Calculated properties

Formula, Space group, Theory, Result
GaGeSbSe, P3m1, HSE06, theoretical direct band gap 0.71 eV; bandgap calculated with spin–orbit coupling (SOC) 0.61 eV; theoretical smallest direct gap including spin–orbit coupling (SOC) 0.64 eV
K₄CuV₅O₁₅Cl, P4, r²SCAN+U, theoretical direct band gap 1.40 eV
MgZrCl₆, P3̄1c, r²SCAN+rVV10, theoretical direct band gap 3.98 eV
KSr2LaSe4, P2/m, HSE06, theoretical direct band gap 2.20 eV; bandgap calculated with spin–orbit coupling (SOC) 2.06 eV; theoretical smallest direct gap including spin–orbit coupling (SOC) 2.06 eV